First-principles data

orthorhombic PdRhTe$_3$ (space group Cmc2$_1$) / r²SCAN / N_4d(E$_F$) of Pd in states/(eV·Pd atom) 0.58 / N_4d(E$_F$) of Rh in states/(eV·Rh atom) 0.73 / N_5s(E$_F$) of Te in states/(eV·Te atom) 0.079 / N_5p(E$_F$) of Te in states/(eV·Te atom) 0.50
tetragonal Ca$_2$Pt$_4$P$_3$ (space group I$\bar{4}$m2) / r²SCAN / N_3d(E$_F$) of Ca in states/(eV·Ca atom) 0.21 / N_5d(E$_F$) of Pt in states/(eV·Pt atom) 0.72 / N_3p(E$_F$) of P in states/(eV·P atom) 0.46